1. oxygen vacancy near the a-Al2O3/a-InGaZn4O7 interface, 5.0 Å from interface 1 in a-InGaZn4O7, coordinated by 1 Ga and 3 Zn: HSE06 (remark: one site in one model; shallow levels aren't counted; includes a wider rearrangement of the stack; a lower structure may be missing) stable charge state at the VBM of amorphous InGaZn4O7 2 e, q at E_F = E_CBM of amorphous InGaZn4O7 0.00 e